crystal & method & distance to the nearest Fe atom (at the easiest hop's saddle) [Å] & height above the clean surface's outermost atom (at the easiest hop's saddle) [Å] & Bader charge (at the easiest hop's saddle) [e] & magnitude of its Hirshfeld spin moment (at the easiest hop's saddle) [μB] \\
\hline
homoepitaxial Fe adatom on Fe(110) & RPBE & 2.30 & 1.81 & 0.14 & 3.26 \\